Calculated properties

Q: What does r²SCAN+rVV10 give for the band of the O-H stretch of hydrogen-bonded OH bonded to three Al (one mode per cell) at the reacting site after the step O-SiMe3* + AlMe3 → O-AlMe2* + SiMe4 (earlier: SiMe3(NMe2) binds at O-H and loses NMe2 as HNMe2) on hydroxylated α-Al2O3(0001), with 15.3 bridging OH per nm² (1.4 nm² cell) (remark: such values missed their lab check in r2SCAN+rVV10; the product may have lower forms; rough for a hydrogen-bonded group)?
A: The anharmonic wavenumber (Morse estimate) is 3011 cm-1.

Q: What does r²SCAN+rVV10 give for the band of the O-H stretch of weakly hydrogen-bonded OH bonded to Hf and two La (one mode per cell) at the reacting site before the step O-HfCl3* + H2O → O-HfCl2(OH)* + HCl (earlier: HfCl4 binds at O-H and loses Cl as HCl) on hydroxylated (0001) surface of hexagonal La<sub>2</sub>O<sub>3</sub> with 10.0 OH groups per square nanometer (computational cell 1.2 nm² in area) (remark: such values missed their lab check in r2SCAN+rVV10; one of several forms of this termination; rough for a hydrogen-bonded group)?
A: The anharmonic wavenumber (Morse estimate) is 3507 cm-1.

Q: What does r²SCAN+rVV10 give for the band of the O-H stretch of hydrogen-bonded OH bonded to Si (the lower in wavenumber of 2 such; one mode per cell) at the reacting site after the step O-H* + SiMe3(OMe) → O-SiMe2(OMe)* + CH4 on α-cristobalite SiO<sub>2</sub>(101) with a single-silanol density of 4.9 nm⁻² (computational cell 1.6 nm² in area) (remark: such values missed their lab check in r2SCAN+rVV10; the product may have lower forms; rough for a hydrogen-bonded group)?
A: The anharmonic wavenumber (Morse estimate) is 3182 cm-1.

Q: What does r²SCAN+rVV10 give for the band of the N-H stretch of weakly hydrogen-bonded NH bonded to two Si (one mode per cell) at the reacting site before the step N-H* + Ru(EtCp)(dmpd) → N-Ru(EtCp)* + Hdmpd (dmpd = 2,4-dimethylpentadienyl) on β-Si<sub>3</sub>N<sub>4</sub>(0001) functionalized with NH<sub>2</sub> at 6.0/nm² and NH at 6.0/nm² (computational cell 1.5 nm² in area) (remark: such values missed their lab check in r2SCAN+rVV10; rough for a hydrogen-bonded group)?
A: The anharmonic wavenumber (Morse estimate) is 3222 cm-1.